Computed values

With HSE06, we obtain for CaHI (P4/nmm) a calculated band gap of 4.0 eV.
With HSE06, we obtain for thallium scandium fluoride (Tl₃ScF₆) (Cc, monoclinic) a calculated band gap of 4.7 eV.
With G0W0 with spin-orbit coupling, we obtain for lithium tetrafluoroaurate (C2/c, monoclinic) a calculated band gap of 6.3 eV.
With HSEsol, we obtain for magnesium zinc beryllium nitride (MgZnBe₄N₄) (R3m, rhombohedral) a calculated band gap of 3.3 eV.
Calculations on bismuth palladium gold oxide (BiPd₂AuO₆) (Cmmm, orthorhombic) with r²SCAN+rVV10 yield a calculated band gap of 0.0 eV.
With r²SCAN+U+rVV10, we obtain for Fe3F8 (C2/m) a calculated band gap of 0.4 eV.
With HSE06, we obtain for strontium calcium copper phosphide (SrCaCu₂P₂) (P6₃/mmc, hexagonal) a calculated band gap of 0.3 eV.
With r²SCAN+rVV10, we obtain for rubidium antimonide (Rb₃Sb₇) (R3m, rhombohedral) a calculated band gap of 0.8 eV.
With HSE06, we obtain for LaLuSe3 (Cmcm) a calculated band gap of 1.1 eV.
Calculations on Rb3Mn2O4 (C2) with r²SCAN+rVV10 yield a calculated band gap of 0.9 eV.
With r2SCAN, we obtain for Zr2Mn3Co3Ir2 (R3m) a calculated band gap of 0.0 eV.
Calculations on uranium nickel phosphide (U₃Ni₂P₂) (C2/m, monoclinic) with r2SCAN yield a calculated band gap of 0.0 eV.
Calculations on LaMgCu2 (P63/mmc) with PBE yield a calculated band gap of 0.0 eV.
Calculations on Na3PO4 (Pmn21) with HSE06 yield a calculated band gap of 5.8 eV.
Calculations on Cs3Sb2F9 (P-3m1) with HSE06 yield a calculated band gap of 3.9 eV.
With HSEsol, we obtain for rhombohedral cesium germanium chloride (R3m, rhombohedral) a calculated band gap of 2.6 eV.
Calculations on silicon (P3₁21, trigonal) with HSE06 yield a calculated band gap of 1.8 eV. When Si (diamond, Fd-3m) is measured, the band gap is 1.14 eV.
With HSE06, we obtain for La3MoN5 (I4/mcm) a calculated band gap of 1.5 eV.
Calculations on FeF₃·2H₂O (C2/m, monoclinic) with r²SCAN+U+rVV10 yield a calculated band gap of 3.7 eV.
With HSE06, we obtain for Al4HfO8 (C2/m) a calculated band gap of 5.5 eV.
With HSE06, we obtain for F3 H1 Mg2 (C2/m, monoclinic) a calculated band gap of 6.1 eV.
Calculations on the Gd-Be-Ga compound GdBeGa (P6₃/mmc, hexagonal) with r2SCAN yield a calculated band gap of 0.0 eV.
With HSE06, we obtain for lutetium indium oxide (Lu₃InO₆) (R3, rhombohedral) a calculated band gap of 5.0 eV.
Calculations on CaCrF4 (I41md) with PBE yield a calculated band gap of 1.0 eV.